When adsorbed AsH3 on bare Rh(111) (molecularly adsorbed at 1.01 per nm²) is calculated with rev-vdW-DF2 (remark: at best metastable, as a reacted form is lower in r2SCAN+rVV10), the shortest bond from adsorbate As to surface Rh is 2.37 Å.